Simulation summary

crystal	case	theory	remark	result
gaseous SiS2	name: silicon disulfide	PBE0-D3(BJ)//ωB97X-D3(BJ)	not checked against measurements	E(neutral) − E(anion) with both at the neutral equilibrium geometry 0.70 eV; adiabatic EA 1.90 eV; anion vertical detachment energy 2.76 eV
gaseous Hf(MeCp)(NMe2)	name: (dimethylamido)(methylcyclopentadienyl)hafnium	B2GP-PLYP-D3(BJ)//ωB97X-D3(BJ)	not checked against measurements; a ground state's spin is unsure; spin-contaminated	E(neutral) − E(anion) with both at the neutral equilibrium geometry 0.24 eV; adiabatic EA 0.33 eV
gaseous Si(SiH3)Cl	name: chloro(silyl)silicon	r2SCAN-D4//ωB97X-D3(BJ)	not checked against measurements	E(neutral) − E(anion) with both at the neutral equilibrium geometry 1.64 eV; adiabatic EA 1.87 eV; anion vertical detachment energy 2.03 eV
gaseous Ni(OMe)2	name: dimethoxonickel	B2GP-PLYP-D3(BJ)//ωB97X-D3(BJ)	not checked against measurements; spin-contaminated	E(neutral) − E(anion) with both at the neutral equilibrium geometry 1.26 eV; adiabatic EA 1.78 eV; anion vertical detachment energy 2.07 eV